Simulation summary

[r2SCAN] V_O with 2 added H near the a-Al2O3/a-In3GaZn2O8 interface, 5.2 Å into the amorphous Al2O3 from interface 1 (remark: one site in one model; a nearby site is lower; a lower state of another sort isn't counted; a lower structure may be missing; not checked against measurements): binding energy (positive if bound) relative to 2 separate atoms of interstitial H 5.8 Å into the amorphous Al2O3 (Fermi level at the CBM of amorphous In3GaZn2O8) = -0.21 eV